{"formula": "Zr₂TiSe₆", "case": "isolated sheet", "xc": "GGA-PBE", "remark": "doubtful: the cell and its end members may not have kept one structure", "enthalpy of mixing from the two-dimensional end members TiSe₂ and ZrSe₂ of the same structure type [meV atom⁻¹]": 16.28}